With DFT (r2SCAN), we obtain for Be5HgTe6 (space group No. 8) a mean distance from the Be site to its 4 nearest neighbours of 2.472 Å.